First-principles data

When Nb(CH3)3Cl2/SiHCl3/H2 thermal ALD of NbSi2 (dosed in that order) on Si-terminated NbSi2(10-12) (doses: 10 Pa for 2 s then 100 Pa for 10 s then 100 Pa for 10 s, with 5 s purges) is calculated with a mean-field microkinetic model on RPBE//rev-vdW-DF2 (worse than guessing on published processes) (remark: this model missed its lab check; the model has no sink for the precursor's carbon, so any that stays limits growth; some by-products' volatility is assumed; saturation is unsure, as dense layers rebuild the surface; no growth of NbSi2; that may be false, as this functional puts deposition too far uphill; not yet steady), the net Nb growth per cycle (300 °C) is 0.00 atoms/nm², the net Si growth per cycle (300 °C) is 0.0099 atoms/nm², the net Nb growth per cycle (400 °C) is 0.00 atoms/nm² and the net Si growth per cycle (400 °C) is 0.00 atoms/nm².